surface reaction cyclo[C(CH(CH3)2)CHCHC(CH2)CHCH](a) → cyclo[C(C(CH3)2)CHCHC(CH2)CHCH](a) + H(a) on the Ru(0001) facet
functional: RPBE//rev-vdW-DF2
intrinsic activation energy of the surface step, from the adsorbed reactant: 0.68 eV

CHCO* dissociation to CHC* + O* at the (111) surface of rhodium
functional: r²SCAN+rVV10//rev-vdW-DF2
remark: the same calculation in rev-vdW-DF2 missed its lab check; the slab's lower magnetic state isn't used
intrinsic activation energy of the surface step, from the adsorbed reactant: 1.81 eV